First-principles data

formula & space group & system & theory & remark & result \\
\hline
Hf2Mn3Fe & R-3m & +2.25% biaxial strain in the (10-10) plane & BEEF-vdW & doubtful: the average over energy may be far from the value at the Fermi level itself, and can even change the other way & mean density of states in a window of roughly ±0.2 eV centred on EF 0.903 states/eV per atom \\
D022 TiAl3 & - & - & HSE06 & - & mean density of states in a window of roughly ±0.2 eV centred on EF 0.286 states/eV per atom; ⟨vF⟩ 7.139 10⁵ m/s \\
tetragonal Co1 Nb5 W4 & P4/mmm, no. 123 & (100) plane strained biaxially by -1.5% & HSE06 & not the ground state; doubtful & mean density of states in a window of roughly ±0.2 eV centred on EF 0.514 states/eV per atom; E_strained − E_unstrained 10.04 meV per atom; mean in-plane stress σ∥ (positive = tensile) -6.103 GPa \\
tetragonal Cu1 Mo1 Pt2 & I4/mmm, no. 139 & - & PBEsol & - & mean density of states in a window of roughly ±0.2 eV centred on EF 0.793 states/eV per atom; ⟨vF⟩ 3.114 10⁵ m/s \\
tetragonal Ru3 Ti1 & I4/mmm, no. 139 & - & LDA & - & mean density of states in a window of roughly ±0.2 eV centred on EF 1.218 states/eV per atom; ⟨vF⟩ 3.451 10⁵ m/s \\
monoclinic Au2 Cu1 La2 Pt3 & Cm, no. 8 & - & PBEsol & - & mean density of states in a window of roughly ±0.2 eV centred on EF 0.359 states/eV per atom \\
tetragonal Cu1 Hg1 Ta1 & P4/nmm, no. 129 & - & AM05 & - & mean density of states in a window of roughly ±0.2 eV centred on EF 0.584 states/eV per atom \\
monoclinic Al1 Ca4 Ni4 & C2/m, no. 12 & - & LDA & doubtful & mean density of states in a window of roughly ±0.2 eV centred on EF 0.535 states/eV per atom \\
tetragonal Cd1 Ni2 Pd1 & P4/mmm, no. 123 & - & v2-sregTM & - & mean density of states in a window of roughly ±0.2 eV centred on EF 0.799 states/eV per atom; ⟨vF⟩ 3.539 10⁵ m/s; spin polarization near the Fermi level -54.62 %; largest atomic spin magnetic moment 0.542 μ_B \\
rhombohedral H6 Ti1 Zn1 & R-3m, no. 166 & - & rSCAN & - & mean density of states in a window of roughly ±0.2 eV centred on EF 0.294 states/eV per atom \\
tetragonal Ru1 Si2 & P4/mmm, no. 123 & - & HSE06 & - & mean density of states in a window of roughly ±0.2 eV centred on EF 0.177 states/eV per atom; ⟨vF⟩ 5.059 10⁵ m/s \\
monoclinic Al1 La2 Pd4 Pt2 & C2/m, no. 12 & uniaxially strained by +1.2% along [001] & r2SCAN & - & mean density of states in a window of roughly ±0.2 eV centred on EF 0.354 states/eV per atom; E_strained − E_unstrained 0.861 meV per atom; uniaxial tensile stress (negative in compression) 1.229 GPa \\